Calculated properties

At the r2SCAN ΔSCF on r2SCAN+rVV10 geometries level, a surface Ni atom (bonded to 5 Si, and to Al of the adsorbate; 0.1 Å below the adsorbate-free surface's top heavy atom) beside reacted AlMe2Cl (split into CH3AlCl (on Ni and Si) and CH3 (on Si)) on bare, unpassivated NiSi(010) (space group No. 62, Pnma setting, b shortest) (surface coverage 0.89 nm⁻²) (remark: its lab check passed, but had no case like this; the thin slab distorts; the surface is metastable, as it has a lower form; other products may be lower) shows a Ni 2p3/2 chemical shift referenced to the substrate's own Ni 2p3/2 line of -0.44 eV, an initial-state term of ΔE_B(Ni 2p3/2) relative to the substrate line of -0.48 eV and a ΔBE_final(Ni 2p3/2) vs. substrate peak of 0.04 eV.